revTPSS run on hexagonal PtCu3 (No. 194) (remark: doubtful: it includes the strain energy of another functional's geometry) finished: relative energy vs. the Pm-3m polymorph = 21.50 meV per atom